Computed values

spinel cadmium aluminate by HSE06 → calculated E$_g$^dir 4.48 eV
TlBiGe$_2$Se$_6$ in P1, #1 by r2SCAN+rVV10 → heat of formation -0.35 eV atom⁻¹
BaNbO$_2$N in Pmc2$_1$, #26 by HSE06 → heat of formation -2.36 eV atom⁻¹
Li$_2$ZnTiO$_4$ in I-4, #82 by r2SCAN → static k value 7.5